{"compound": "InGa2N2As", "space_group": "P3m1", "system": "neutral Ga vacancy (next to 4 N), 48-atom cell", "method": "r2SCAN+D4", "largest local magnetic moment (spin contribution) [μ_B]": 0.186}
{"compound": "Ir2 Zn1 Zr1", "space_group": "#225", "system": "neutral Ir-site vacancy (VIr), 32-atom host supercell", "method": "r2SCAN+SOC", "average DOS within approximately ±0.4 eV of the Fermi level [states/eV per atom]": 0.255}
{"compound": "CoNi5In2", "space_group": "I4/mmm", "method": "DFT (PBEsol)", "atomic volume [Å³/atom]": 12.5}
{"compound": "La3 O6 Sc1", "space_group": "#36", "system": "N on the O site (NO) (site 1 of 4), site fraction 1/24", "method": "RS-DDH", "remark": "doubtful", "calculated width of the largest electronic gap close to EF [eV]": 2.865}
{"compound": "C1 N6 Nb6 W1", "space_group": "#156", "system": "Ta on the Nb site (TaNb) (site 2 of 6), 16.7% Ta-doped", "method": "PBEsol+DMFT", "largest long-lived d-shell local moment in the paramagnetic state [μ_B]": 0.055, "largest equal-time local magnetic moment of any d shell [μ_B]": 1.618}
{"compound": "Co1 Ga2(100) surface", "space_group": "#139", "system": "slab thickness = 4.0 Å", "method": "HSE06 hybrid DFT", "calculated Eg [eV]": 0.00}
{"compound": "Pd1 Ta2(001) surface", "space_group": "#129", "system": "slab thickness = 9.3 Å", "method": "HSE06 hybrid DFT", "workfunction [eV]": 4.42}
{"compound": "CoNiCuAl2", "space_group": "P3m1", "system": "(11-20) surface, 7.8 Å film", "method": "mBEEF", "average DOS within approximately ±0.2 eV of the Fermi level [states/eV per atom]": 0.652}
{"compound": "CaAuZn2Ge", "space_group": "I4mm", "system": "neutral Ge-on-Au antisite, 25-atom cell", "method": "HISS", "average DOS within approximately ±0.4 eV of the Fermi level [states/eV per atom]": 0.246}
{"compound": "MgHgTe2", "space_group": "Pmn21", "system": "(100) surface, 4.6 Å film", "method": "HISS+SOC", "ionization energy [eV]": 6.05}
{"compound": "Pt3 Se10 Zr2", "space_group": "#164", "system": "neutral Zr-site vacancy (VZr), relative to the pure elements, supercell of 45 atoms", "method": "vdW-DF2", "remark": "doubtful: it includes the strain energy of another functional's geometry", "formation enthalpy [eV]": 5.55}
{"compound": "Sr2CuSi2O7", "space_group": "P-421m", "method": "AM05+U", "largest local magnetic moment (spin contribution) [μ_B]": 0.728}
{"compound": "Te2 W1", "space_group": "#187", "system": "2D sheet, 2 ML", "method": "GAM", "ionization energy [eV]": 4.44}
{"compound": "Sc2Te3", "space_group": "Fddd", "system": "(001) surface, 12.2 Å film", "method": "DFT-LDA", "remark": "doubtful: it includes the strain energy of another functional's geometry", "γ_surf [J m-2]": 0.45}
{"compound": "As1 Ba2(100) surface", "space_group": "#139", "system": "slab thickness = 7.4 Å", "method": "PET-OMAD-S (machine-learned potential)", "γ_surf [J m-2]": 0.30}
{"compound": "Al1 O4 V1 Zn1", "space_group": "#74", "method": "r2SCAN+rVV10", "average DOS within approximately ±0.4 eV of the Fermi level [states/eV per atom]": 0.196, "degree of spin polarisation around EF [%]": 100, "largest local magnetic moment (spin contribution) [μ_B]": 1.640}
{"compound": "Cs4 Se3 Te3", "space_group": "#1", "method": "DFT (PBEsol)", "atomic volume [Å³/atom]": 38.4}
{"compound": "Au1 Nb6 Rh1", "space_group": "#200", "system": "Hf on the Nb site (HfNb), site fraction 1/24", "method": "PET-OMat-S (machine-learned potential)", "substitutional energy [eV]": -0.18}
{"compound": "Pt3Pd5", "space_group": "R-3m", "system": "neutral Pd vacancy (site 1 of 3), 32-atom cell", "method": "r2SCAN+SOC", "average DOS within approximately ±0.4 eV of the Fermi level [states/eV per atom]": 1.434}
{"compound": "rock-salt LiI(110) surface", "system": "slab thickness = 8.4 Å", "method": "MS-PBEl", "electron affinity (EA) [eV]": 1.66, "observed": "LiI (Fm-3m): electron affinity 1.4 eV"}
{"compound": "Hf1 Si4 Ti1 W2", "space_group": "#6", "method": "r2SCAN meta-GGA", "average DOS within approximately ±0.4 eV of the Fermi level [states/eV per atom]": 0.395}
{"compound": "Co1 Cu5", "space_group": "#6", "method": "PET-OMat-S (machine-learned potential)", "K0 [GPa]": 150}
{"compound": "Hf1 Mg2 O6 Ti1", "space_group": "#146", "method": "r2SCAN meta-GGA", "hole eff. mass (directional harmonic avg.) [m_e]": 1.919}
{"compound": "Na2 O2 Sr1", "space_group": "#164", "system": "neutral Sr-site vacancy (VSr), 45-atom host supercell", "method": "LDA (VWN)", "calculated width of the largest electronic gap close to EF [eV]": 2.766, "calculated electronic gap between occupied and empty levels [eV]": 0.000}
{"compound": "B4 Mn3", "space_group": "#12", "method": "DFT (PBEsol)", "average DOS within approximately ±0.4 eV of the Fermi level [states/eV per atom]": 0.616, "degree of spin polarisation around EF [%]": 14.18, "largest local magnetic moment (spin contribution) [μ_B]": 1.587, "observed": "B4 Mn3 (Immm): ordered moment 0.44 μB (powder, for Mn, Mn at 4(g) site, neutron diffraction)"}
{"compound": "Cd3 Mg3 Se8 Zn2", "space_group": "#81", "system": "Sb on the Cd site (SbCd) (site 2 of 2), site fraction 1/6", "method": "r2SCAN meta-GGA", "substitutional energy [eV]": 3.21}
{"compound": "Cr1 Ir2", "space_group": "#189", "system": "neutral Ir-site vacancy (VIr) (12-fold site), 27-atom host supercell", "method": "optPBE-vdW", "average DOS within approximately ±0.4 eV of the Fermi level [states/eV per atom]": 1.029}
{"compound": "Cu1 N1 O3", "space_group": "#167", "system": "Ag on the Cu site (AgCu), site fraction 1/8", "method": "r2SCAN meta-GGA", "median of the optical transition energies [eV]": 1.616}
{"compound": "Li2 Na1 Sb1(110) surface", "space_group": "#225", "system": "slab thickness = 12.0 Å", "method": "HISS+SOC", "calculated Eg [eV]": 1.29}
{"compound": "Hf1 In2", "system": "thin (010)-oriented layer, roughly 14 Å in thickness, outermost In sites occupied by Al", "method": "HSE06 hybrid DFT", "calculated Eg [eV]": 0.00}
{"compound": "Cu1 Ir1 S2", "space_group": "#166", "method": "PET-OMat-S (machine-learned potential)", "atomic volume [Å³/atom]": 18.7}
{"compound": "N5 Nb7 Ta1", "space_group": "#38", "system": "neutral N-site vacancy (VN) (next to 6 Nb), 26-atom host supercell", "method": "HSE06 hybrid DFT", "average DOS within approximately ±0.4 eV of the Fermi level [states/eV per atom]": 0.466}